First-principles data

With r2SCAN, we obtain for FLa5N4 (No. 71) a CIE L* of 41, a CIE 1976 a* coordinate of -7, a CIELAB b* of -17 and a colour coordinate C* (CIELAB) of 18.
With r²SCAN+U, we obtain for F6GeK2Mn (No. 148) a conduction-band effective mass of 1.30 m_0.